{"formula": "low-cristobalite SiO2(101) carrying 4.9 single (Q³) SiOH groups per 100 Å²", "case": "reaction O-SiH3* + iPrOH → O-SiH2(OiPr)* + H2 (co-reactant's ligand exchange; following O-H* + SiH3(NiPr2) → O-SiH3* + HNiPr2; the grafted Si is bonded to one O of the surface), simulation cell of area 1.63 nm²", "xc": "HSE06-D3(BJ)//r²SCAN+rVV10", "calculated thin-slab Eg including surface states prior to reaction [eV]": 7.51, "pre-reaction HOMO level of the slab relative to E_vac [eV]": -8.86, "vacuum-aligned lowest empty level of the slab before the surface reaction [eV]": -1.35, "calculated HOMO–LUMO gap of the thin slab at the TS (including surface states) [eV]": 5.96, "calculated thin-slab Eg including surface states after reaction and desorption of any gaseous byproduct [eV]": 7.10, "highest occupied level of the slab relative to the vacuum level after the reaction and removal of any gaseous product [eV]": -8.12}
{"formula": "β-Si3N4(0001) surface with 6.0 NH2 groups and 6.0 NH groups per nm²", "case": "etch step (*N)SiF3 + SF4(g) → *N(SF3) + SiF4(g) (SF4 breaking the last Si-N back bond; once the site has reacted with 2 HF; the site also has a dative bond), in-plane cell area of 1.50 nm²", "xc": "HSE06-D3(BJ)//r²SCAN+rVV10", "remark": "other bonds change too; the reference surface relaxed to a lower form", "calculated band gap Eg of the thin slab after reaction (surface states included, any gas-phase product removed) [eV]": 3.41, "highest occupied energy level of the slab relative to vacuum after the reaction step and removal of any gaseous product [eV]": -5.61, "lowest unoccupied orbital energy ε_LUMO of the slab relative to E_vac (post-step, any volatile product removed) [eV]": -2.21}
{"formula": "Si(110) with a monolayer of H (one on each outermost Si atom)", "case": "etch step (*Si)(*SiH)2Si• + F2(g) → (*Si)(*SiH)2SiF + F(g) (the dangling bond taking F from F2), in-plane cell area of 1.25 nm²", "xc": "HSE06-D3(BJ)//r²SCAN+rVV10", "remark": "its k-points omit Γ, so the gap may be too wide", "calculated Eg of the thin slab before reaction, surface states included [eV]": 1.57, "E_HOMO (slab, before reaction, vs. vacuum) [eV]": -5.28, "LUMO level of the slab before the etch step (E_vac = 0) [eV]": -3.71}